| crystal | case | method | remark | C_Q(¹⁷O) [MHz] | EFG asymmetry parameter η |
|---|---|---|---|---|---|
| amorphous phase of In-Ga-Zn-O with 1:4:1 cation stoichiometry | O atom (bonded to 1 In and 2 Ga; 3.87 Å from the defect) at an O vacancy (charge 0; the missing O was bonded to 1 In and 2 Ga; nearest metals Ga at 1.8 Å, In at 1.8 Å, Ga at 2.6 Å, Ga at 3.3 Å and Ga at 3.3 Å) | r²SCAN | such values missed their lab check; a learned potential made the glass | 5.79 | 0.14 |